Crystal	System	Functional	Remark	Result
Si(CH3)2* → SiCH3* + CH3* on Ru(0001)	-	optB88-vdW//rev-vdW-DF2	the same calculation in rev-vdW-DF2 missed its lab check	activation energy (Ea) relative to the adsorbed reactant state 0.21 eV
amorphous SiO2 containing one OH for every six silicon atoms (simulated as Si36O75H6)	reaction Si-OH + H2O → Si-OH + H2O of one molecule with one Si-OH bond, local geometry of one 1.61 Å bond selected for an energetically low transition state: target Si linked to 4 O, outgoing O to 1 H and 1 Si at 120° relative to the reacting bond	r²SCAN+rVV10	this method missed its lab check on reaction energies; the glass is a bond-switching model; an exchange, so it measures only a rearrangement of the glass	ΔEr (free gas + empty glass → reacted glass + free gaseous byproduct, < 0 if favorable) 0.00 eV
bixbyite In2O3(111) ALD starting surface with 3.4 bridging hydroxyls (OH) per nm²	reaction O-H* + In(acac)3 → O-In(acac)2* + Hacac (first ligand exchange), cell cross-section 1.78 nm² parallel to the surface	RPBE//r²SCAN+rVV10	r2SCAN+rVV10 missed its lab check on barriers	max(Ej − Ei) over all states i and later states j of the reaction path, including the desorbed state 1.75 eV
gas-phase reaction AlEt2Cl + H2O → AlEtCl(OH) + C2H6	-	transition-state theory on r²SCAN-D4//PBE0-D3(BJ)	not checked against measurements; the reactants first form a complex; the barrier from the reactants' complex may be much higher	log10 k_eff (s⁻¹) per molecule at 100 Pa co-reactant pressure and 200 °C 5.6; log10 k_eff (s⁻¹) per molecule at 100 Pa co-reactant pressure and 300 °C 5.0; log10 k_eff (s⁻¹) per molecule at 100 Pa co-reactant pressure and 400 °C 4.7